First-principles data

Compound & System & Theory & Remark & ⁷¹Ga quadrupole coupling constant (C_Q) [MHz] & Asymmetry η$_Q$ of the quadrupole coupling tensor \\
\hline
amorphous Ga-Zn oxide (Ga:Zn = 1:2) & Ga atom (neighbours O at 1.89, 1.96, 1.98 and 2.08 Å; H at 1.63 Å; nearest metal Ga at 2.96 Å; 1.63 Å from the defect) at an O vacancy with one H 3.9 Å away (charge -1; as H on metal; the missing O was bonded to 1 Ga and 3 Zn; the metals nearest to the vacant site are Zn at 1.5 Å, Zn at 1.6 Å, Zn at 1.8 Å, Zn at 2.0 Å and Zn at 3.3 Å) & LAK on r2SCAN geometries & such values missed their lab check; a learned potential made the glass; metals trap two of the electrons, and in HSE06 such forms are almost never as stable as charge +1 & -26.0 & 0.61 \\